DFT results

Crystal  Functional  Ni–P distance in the transition state, breaking bond [angstrom]  Absolute value of the transition-state imaginary frequency, frozen slab [cm^-1]  net Bader charge of the adsorbate at the transition state [e]  ΔZPE‡ (forward) [eV]
*Ni(PF<sub>3</sub>)<sub>2</sub> → *Ni(PF<sub>3</sub>) + *PF<sub>3</sub> on the Si-terminated (111) facet of NiSi<sub>2</sub>  rev-vdW-DF2  2.41  53  -0.32  -0.03
reaction Ni(PF3)* → Ni* + PF3* on Ni-terminated δ-Ni2Si(100) (axes b < a < c)  rev-vdW-DF2  3.19  48  -0.18  -0.03